{"compound": "tetragonal Ti2NiCd5 intermetallic", "space_group": "#139", "method": "PBEsol", "mean atomic volume [Å³ per atom]": 17.5}
{"compound": "monoclinic SiH4", "space_group": "#15", "system": "at a pressure of 4 GPa", "method": "PBEsol+D3", "remark": "doubtful: it relaxed to a cell whose proportions differ from the given one's by over 8%", "calculated direct gap Eg,dir [eV]": 4.975}
{"compound": "trigonal PbZn5Se6 (lead zinc selenide)", "space_group": "#156", "system": "in the PbZn5S6 lattice", "method": "r2SCAN", "directionally averaged hole effective mass (harmonic mean) [m0]": 0.480}
{"compound": "monoclinic Ti3Ni3PtSb4 (titanium nickel platinum antimonide)", "space_group": "#8", "method": "r2SCAN", "average electron effective mass [m0]": 0.83}